Simulation summary

Formula	Symmetry	Method	Remark	Result
trigonal KTlHfF6	P312, #149	r2SCAN	doubtful	hole mass (harmonic mean over directions) 5.656 m_e
tetragonal NaBZrO4	I-4, #82	LDA+U	-	hole mass (harmonic mean over directions) 2.895 m_e
trigonal ordered Hg0.375Zn0.625S	P3m1, #156	PBEsol	-	hole mass (harmonic mean over directions) 0.290 m_e; shear modulus (Hill average) 24.99 GPa; Young's modulus (Hill average) 66.93 GPa; elastic constant C11 98.72 GPa; elastic constant C12 52.36 GPa
In4Ga2As3PSb2	P1	HSE06	-	hole mass (harmonic mean over directions) 0.075 m_e; energy of mixing from In2GaAs2Sb and In2GaP2Sb in the Cm structure -1.798 meV/atom
GaAl2B2N5	Cm	r2SCAN	doubtful	hole mass (harmonic mean over directions) 0.808 m_e
In2Sc2AlN5	R3m	BEEF-vdW	-	hole mass (harmonic mean over directions) 0.601 m_e
cubic Ba2ScBiO6	Fm-3m, #225	HSE06	doubtful	hole mass (harmonic mean over directions) 1.142 m_e
rhombohedral Sn3GeSi10	R3m, #160	r2SCAN	doubtful: the gap is so narrow that the bands may be inverted	hole mass (harmonic mean over directions) 0.177 m_e
triclinic Bi3SbO8	P-1, #2	r2SCAN+D3(BJ)-ATM	doubtful	hole mass (harmonic mean over directions) 2.877 m_e
monoclinic Pb5S2SeTe2	C2/m, #12	r2SCAN	-	hole mass (harmonic mean over directions) 0.162 m_e
monoclinic Hg3TeS2	C2, #5	rVV10+U	-	hole mass (harmonic mean over directions) 1.016 m_e
cubic HfAuAl	F-43m, #216	MS2	doubtful	hole mass (harmonic mean over directions) 1.066 m_e
trigonal BGa3Al4N8	P3m1, #156	PBEsol	-	hole mass (harmonic mean over directions) 0.701 m_e; shear modulus (Hill average) 71.68 GPa; Young's modulus (Hill average) 192.6 GPa; elastic constant C11 291.7 GPa; elastic constant C12 205.9 GPa
monoclinic RbKTl2BrCl3	Pm, #6	LDA	doubtful	hole mass (harmonic mean over directions) 1.322 m_e
triclinic ZnScAlSSe3	P1, #1	mBJ	doubtful	hole mass (harmonic mean over directions) 2.191 m_e
tetragonal ordered In0.5Al0.5Te	I4/mcm, #140	AK13	doubtful: the gap is so narrow that the bands may be inverted	hole mass (harmonic mean over directions) 0.328 m_e
monoclinic Cu2ZnSiS2Se2	C2, #5	PBEsol	-	hole mass (harmonic mean over directions) 0.351 m_e; shear modulus (Hill average) 33.54 GPa; Young's modulus (Hill average) 88.60 GPa; Poisson's ratio (Hill average) 0.321; longitudinal speed of sound in a polycrystal 5.135 km/s
Ag2PbSe2O8	R-3m	WC	doubtful	hole mass (harmonic mean over directions) 3.422 m_e
rhombohedral LiLuSiCO6	R3, #146	WC	-	hole mass (harmonic mean over directions) 2.304 m_e
orthorhombic Al3GaAsSb3	Pmm2, #25	r2SCAN	-	hole mass (harmonic mean over directions) 0.178 m_e; highest zone-centre vibration of the computed cell 347.3 cm⁻¹; energy of mixing from Ga4AsSb3 and Al4AsSb3 in the Pmm2 structure 11.67 meV/atom
tetragonal HfSnSi2O8	I-4m2, #119	PBEsol	-	hole mass (harmonic mean over directions) 2.307 m_e; shear modulus (Hill average) 98.29 GPa; Young's modulus (Hill average) 255.7 GPa; elastic constant C11 391.4 GPa; elastic constant C12 60.77 GPa
rhombohedral Be3ZnS3Te	R3m, #160	r2SCAN	-	hole mass (harmonic mean over directions) 0.418 m_e
monoclinic Ra2LaBiO6	C2/m, #12	v2-sregTM	doubtful	hole mass (harmonic mean over directions) 4.401 m_e
Cd3MoN4	Pmn21	optB86b-vdW	doubtful	hole mass (harmonic mean over directions) 1.369 m_e
Ag2Cu2TiS4	I-42m	r2SCAN	-	hole mass (harmonic mean over directions) 1.122 m_e
rhombohedral CsK2InCl6	R-3, #148	PBEsol	doubtful	hole mass (harmonic mean over directions) 4.005 m_e
rhombohedral Sr3CdC4N8	R-3m, #166	r2SCAN	doubtful	hole mass (harmonic mean over directions) 1.126 m_e
trigonal Cu2GaAlO4	P-3m1, #164	LDA+U	doubtful	hole mass (harmonic mean over directions) 2.678 m_e
rhombohedral Cs2RbMg3H9	R-3m, #166	r2SCAN+SOC	-	hole mass (harmonic mean over directions) 1.177 m_e; energy of mixing from CsMgH3 and RbMgH3 in the R-3m structure 0.676 meV/atom
tetragonal Rb2TeBr4	I4/mmm, #139	HSE06	doubtful	hole mass (harmonic mean over directions) 5.322 m_e
In2Ga2AlP5	Imm2	PBEsol	-	hole mass (harmonic mean over directions) 0.215 m_e; shear modulus (Hill average) 41.75 GPa; Young's modulus (Hill average) 106.1 GPa; highest zone-centre vibration of the computed cell 424.8 cm⁻¹; energy of mixing from Ga4AlP5 and In4AlP5 in the Imm2 structure 8.677 meV/atom; Poisson's ratio (Hill average) 0.271
half-Heusler ZrRhBi	-	SCAN	-	hole mass (harmonic mean over directions) 0.336 m_e